Simulation summary

(-111)-oriented monoclinic HfO₂ after surface hydroxylation (2.3 × 10¹⁴ terminal and 2.3 × 10¹⁴ bridging OH groups/cm²), Fe atom (in C4FeO4; bonded to 4 C, and to O of the surface) of the adsorbed product of the step Fe(CO)5 → Fe(CO)4* + CO, coverage 0.76 per nm² / r2SCAN on r2SCAN+rVV10 geometries (remark: the product may have lower forms; less sure, as electrons probably drifted into a level that the hole pulls down) / final-state partial charge on Fe from Bader analysis, including the charge of the core hole: 0.78 e / screening electrons gained by the adsorbate with the core hole (Bader count, which overstates charge transfer): 0.22
ZrN (zirconium nitride) [Fm-3m, no. 225], substitutional Fe on the Zr site at the coherent (111) twin boundary with the mirror plane on the cation layer / r2SCAN / Q_Bader(Fe), site nearest the fault plane: 0.88 e / nearest-neighbor distance of Fe on the site nearest the fault plane: 2.367 Å / QTAIM charge of Fe at a site remote from the fault: 1.06 e / Fe nearest-neighbour distance far from the fault plane: 2.29 Å / defect relaxation volume away from the fault, in the bulk-like region: -3.3 Å3
HfN [Fm-3m], Fe on N's site / r2SCAN / q_Bader(Fe): -2.05 e / μ(Fe): 0 μB / V_rel: 11.1 Å3 / minimum Fe-Hf distance: 2.31 Å
V₂N (vanadium nitride) [P-31m, no. 162], iron on the nitrogen site (Fe_N), the lowest of the inequivalent sites / r2SCAN / q_Bader(Fe): -1.27 e / μ(Fe): 0 μB / V_rel: 8.7 Å3 / minimum Fe-V distance: 2.04 Å